Computed values

Formula; Symmetry; Functional; Result
Lu2CN (110); P4/mmm; r2SCAN; WF 3.83 eV
Ho2AgIn3; P3m1; r2SCAN; "rms Fermi velocity 5.55 10⁵ m/s; ω_p,mid/ω_p,min 1.7"
Ir8Si5; Pm-3m; r2SCAN; cell volume per atom 14.1 Å3/atom
cubic CdO2; -; PBEsol; cell volume per atom 12.4 Å3/atom